GaTa2C MAX phase (space group P63/mmc, #194), biaxially strained by +2.4% in the (0001) plane by WC -> density of states within about 0.2 eV of the Fermi level 0.422 states/eV per atom
TiSrSb (space group I4/mmm, #139) by DFT-PBEsol (remark: without LO-TO splitting) -> top optical phonon 225 cm⁻¹